Calculated properties

[DD-RSH-CAM+SOC] Rb2AuF in R-3m: theoretical band gap = 3.1 eV
[DFT-HSE06] LiMgAuSe2 in Pccm: theoretical smallest direct gap = 3.285 eV
[MACE-MPA-0 (machine-learned potential)] Ti2Nb2Ru in R-3m: formation energy = -0.2 eV per atom
[DD-r2SCANH] ferroelectric LN, uniaxial [0001] strain of +2.4%, laterally clamped: theoretical smallest direct gap = 5.786 eV [observed: unstrained LiNbO3 (R3c): smallest direct gap 3.9 eV (single crystal, 298 K, direct transition)]
[DFT-PBEsol] Ba2Mg2CuAg in Imma: longitudinal speed of sound in a polycrystal = 2.706 km/s, transverse speed of sound in a polycrystal = 1.412 km/s, elastic Debye temperature = 152.7 K
[EAM (force field)] CoNi2 in I4/mmm, (001)-plane biaxial strain: -0.5%: energy relative to the unstrained cell = 0.393 meV/atom, mean in-plane stress, positive in tension = -1.063 GPa
[PET-OMAD-S (machine-learned potential)] CsLiSe in P-6m2: shear modulus (Hill average) = 12.87 GPa, Young's modulus (Hill average) = 32.21 GPa, elastic constant C11 = 40.93 GPa, elastic constant C12 = 15.72 GPa, elastic constant C13 = 10.08 GPa, elastic constant C33 = 41.16 GPa
[DFT-PBEsol] HfSn5Se12 in C2: mean electron effective mass = 0.56 electron masses